bare Si(100) p(2×2) surface with tilted dimers, surface Si atom (bonded to 3 Si, and to Cl of the adsorbate; 0.3 Å below the adsorbate-free surface's top heavy atom) beside reacted SiMeCl3 (split into CH3Cl2Si (on Si) and Cl (on Si)), areal coverage of 0.85 per square nanometer by r2SCAN+rVV10 (remark: other products may be lower) => Si-Si bond length (min) 2.36 Å, d_max(Si–Si) 2.41 Å, Si–Cl(ads) bond length 2.09 Å